At the DFT-r2SCAN level, the (201) monoclinic Ge2SiAs2 surface in C2/m shows a work function of 5.11 eV. At the DFT-r2SCAN level, the (20-21) hexagonal Ti2Nb surface in P6/mmm shows a work function of 3.43 eV. According to r2SCAN+rVV10, the (100) cubic CaInSe2 surface in Fd-3m has a work function of 3.97 eV. At the DFT-r2SCAN level, the (10-1) monoclinic In8Hf2O15 surface in C2/c shows a work function of 4.14 eV. At the DFT-r2SCAN level, the (01-15) rhombohedral Li2In3Sn3 surface in R-3m shows a work function of 3.79 eV. At the DFT-r2SCAN level, the (114) tetragonal RuBe3 surface in I4/mmm shows a work function of 4.44 eV. According to DFT-PBEsol, the (0001) hexagonal SrNi2Ge surface in P63/mmc (spin-restricted) has a work function of 2.22 eV. According to DFT-r2SCAN, the (10-11) hexagonal Li2NiPt3 surface in P-62m has a work function of 3.94 eV. At the DFT-r2SCAN level, the (112) tetragonal LiPd2Ga surface in P4/mmm shows a work function of 3.96 eV. According to DFT-r2SCAN, the (01-12) surface of Hf3CN in R-3 has a work function of 3.18 eV. At the DFT-r2SCAN level, the (311) monoclinic Ca3Ti4N7 surface in C2/m shows a work function of 2.16 eV. At the r2SCAN+rVV10 level, the (001) tetragonal Ag3GeS4 surface in I-42m shows a work function of 5.87 eV. According to DFT-r2SCAN, the (131) monoclinic Nb4Mo2C5 surface in C2/m has a work function of 3.82 eV. At the DFT-r2SCAN level, the (100) surface of TaAlSi in Fdd2 shows a work function of 3.90 eV. According to DFT-r2SCAN, the (110) tetragonal MgZr2N3 surface in I4/mmm has a work function of 2.24 eV. At the r2SCAN+rVV10 level, the (211) surface of ThRu3C in Pm-3m shows a work function of 3.78 eV. According to DFT-r2SCAN, the (22-43) hexagonal ScCd2 surface in P6222 has a work function of 3.85 eV. At the DFT-r2SCAN level, the (201) τ-MnAl surface shows a work function of 4.33 eV. At the DFT-r2SCAN level, the (110) cubic YHfPd6 surface in Fm-3m shows a work function of 3.97 eV. At the DFT-PBEsol level, the (101) surface of Ca5Sm2Rh in P21/m shows a work function of 2.90 eV. According to DFT-r2SCAN, the (112) tetragonal MnAg3 surface in P4/nmm has a work function of 4.01 eV. At the DFT-r2SCAN level, the (010) orthorhombic ScWB4 surface in Cmmm shows a work function of 4.11 eV. According to DFT-r2SCAN, the (001) tetragonal Cu2SCl surface in P-4m2 has a work function of 6.27 eV. According to DFT-r2SCAN, the (001) surface of Ni4GaO8 in I-4m2 has a work function of 5.62 eV.